RuAgF6 (space group P-31c) (at 5 GPa) was studied in DFT-PBEsol, where its average volume per atom equals 13 A^3/atom. Within DFT-HSE06, Cr2NiCu (space group P4/mmm) is found to have a density of states N(E) averaged over approximately E_F ± 0.4 eV of 0.647 states/eV per atom and a largest local spin magnetic moment μ_spin of 3.196 μ_B.